{"formula": "F₂Ti", "sg": "#160", "xc": "r2SCAN+D3(BJ)", "computed lowest direct bandgap [eV]": 1.565}
{"formula": "PtS", "sg": "#84", "case": "+1.5% biaxial strain in the (001) plane, other dimensions held", "measured": "unstrained PtS (P42/mmc): band gap 0.64 eV (thermal gap)", "xc": "rev-vdW-DF2", "computed lowest direct bandgap [eV]": 0.154}
{"formula": "clausthalite (PbSe)", "case": "+3.6% shear strain between [001] and [110]", "measured": "unstrained PbSe (rocksalt, Fm-3m): smallest direct gap 0.29 eV (300 K, direct)", "xc": "MN12-SX", "computed lowest direct bandgap [eV]": 1.110}
{"formula": "SrGeP2O8", "sg": "C2/m", "xc": "HSE06", "computed lowest direct bandgap [eV]": 6.661}
{"formula": "NaScIn2Cl6", "sg": "R3", "xc": "DD-PBE0", "computed lowest direct bandgap [eV]": 5.107}
{"formula": "Bi₂Cl₂STe", "sg": "#156", "case": "+2% uniaxial strain along [0001]", "xc": "HSE06+D3", "computed lowest direct bandgap [eV]": 1.684}
{"formula": "Ga4N3P", "sg": "P-43m", "case": "on the lattice of Al4N3P", "xc": "MVS", "computed lowest direct bandgap [eV]": 0.268}
{"formula": "B₂GaInN₄", "sg": "#121", "case": "-1.6% uniaxial strain along [001]", "xc": "PBEsol", "computed lowest direct bandgap [eV]": 2.066}
{"formula": "Cs₂I₃Rb", "sg": "#164", "xc": "sX-LDA", "computed lowest direct bandgap [eV]": 4.181}
{"formula": "CaPbSr₂Te₄", "sg": "#10", "case": "+1.5% uniaxial strain along [001], other dimensions held", "xc": "HSE06", "computed lowest direct bandgap [eV]": 2.803, "strain-induced change in total energy [meV/atom]": 1.608, "tension-positive uniaxial stress [GPa]": 0.951}
{"formula": "YInO3", "sg": "Pnma", "case": "at 1.5 GPa", "xc": "BLYP", "computed lowest direct bandgap [eV]": 2.990}
{"formula": "BeMg4SSe4", "sg": "R3m", "xc": "HSE06", "computed lowest direct bandgap [eV]": 3.584, "harmonic average of the effective mass of holes over crystal directions [m_e]": 0.609}